Computed values

α-SeO$_2$(100)/monoclinic Ta$_2$O$_5$(100) heterostructure
functional: r²SCAN+rVV10 with HSE06 band edges
band offset VBM(SeO$_2$) − VBM(Ta$_2$O$_5$): -1.12 eV
band offset CBM(SeO$_2$) − CBM(Ta$_2$O$_5$): -0.79 eV

cubic CuBr(110)/hexagonal SrAgP(10-10) heterostructure
functional: r²SCAN+rVV10 with HSE06 band edges
band offset VBM(CuBr) − VBM(SrAgP): -1.08 eV
band offset CBM(CuBr) − CBM(SrAgP): 0.16 eV

tetragonal AgAlS$_2$(101)/tetragonal Ga$_2$AsP(100) [zincblende (110)] heterostructure
functional: r²SCAN+rVV10 with HSE06 band edges
band offset VBM(AgAlS$_2$) − VBM(Ga$_2$AsP): -1.17 eV
band offset CBM(AgAlS$_2$) − CBM(Ga$_2$AsP): 0.26 eV

Fd-3m Si(110) on F-43m CuCl(110)
functional: r²SCAN+rVV10 with dielectric-dependent hybrid r²SCAN band edges
remark: this method missed its lab check
band offset VBM(Si) − VBM(CuCl): 1.26 eV
band offset CBM(Si) − CBM(CuCl): -0.68 eV